Calculations on the Ga(Ge) defect (site 2 of 7) in monoclinic Sn₃Ge₇Si₆ (space group No. 8) (1 in 14) with HISS yield a density of states within about 0.4 eV of the Fermi energy of 0.077 states/eV per atom.

With HSE06+D3(BJ), we obtain for S substituting for Br in ZrIBr2 (space group Cmcm) (1 in 16) a density of states within about 0.4 eV of the Fermi energy of 0.082 states/eV per atom.

With r²SCAN+rVV10, we obtain for the Ti(Ta) defect in rhombohedral Ta₂Nb₂CrC₅ (space group No. 166) (1 in 8) a density of states within about 0.4 eV of the Fermi energy of 0.290 states/eV per atom, a spin polarization around the Fermi energy of 1.87 %, a total spin moment ms of the cell of 8.966 μ_B and a highest spin magnetic moment among all atomic sites of 2.263 μ_B.

Calculations on the neutral Hf(V) defect in rhombohedral Hf₂V₃Co (space group No. 166) (24-atom cell) with rev-vdW-DF2 yield a density of states within about 0.4 eV of the Fermi energy of 1.039 states/eV per atom.

With rMS-RPBEl, we obtain for the neutral Pd(In) defect (site 2 of 2) in tetragonal Mg₁₂PdIn₃ (space group No. 123) (32-atom cell) a density of states within about 0.4 eV of the Fermi energy of 0.404 states/eV per atom.

With r²SCAN+rVV10, we obtain for the Ni(Cu) defect (site 2 of 4) in trigonal SrCa₃Cu₄ (space group No. 156) (1 in 16) a density of states within about 0.4 eV of the Fermi energy of 0.586 states/eV per atom.

With r2SCAN meta-GGA, we obtain for cubic Ba₃Ta₄O₁₂ (space group No. 229) a density of states within about 0.4 eV of the Fermi energy of 0.165 states/eV per atom.

With DFT (PBEsol), we obtain for tetragonal W₂MnB₂ (space group No. 127) (remark: not the ground state) a density of states within about 0.4 eV of the Fermi energy of 0.539 states/eV per atom, a spin polarization around the Fermi energy of 17.56 % and a highest spin magnetic moment among all atomic sites of 1.748 μ_B.

Calculations on hexagonal Zr₆Sn₂Ge (space group No. 189) with DFT (PBEsol) yield a density of states within about 0.4 eV of the Fermi energy of 0.658 states/eV per atom.

Calculations on a neutral Cu-on-In antisite (next to 6 Co) in CoCuIn2 (space group P6/mmm) (36-atom cell) with r2SCAN meta-GGA yield a density of states within about 0.4 eV of the Fermi energy of 0.350 states/eV per atom, a spin polarization around the Fermi energy of -22.18 % and a highest spin magnetic moment among all atomic sites of 1.737 μ_B.

With HSE06 hybrid DFT, we obtain for the Zn(Al) defect (site 1 of 3) in tetragonal Ni₄AuAl₃ (space group No. 123) (1 in 12) a density of states within about 0.4 eV of the Fermi energy of 0.362 states/eV per atom.

Calculations on orthorhombic In₄N₂PSb (space group No. 38) with HSE06 hybrid DFT yield a density of states within about 0.4 eV of the Fermi energy of 0.125 states/eV per atom.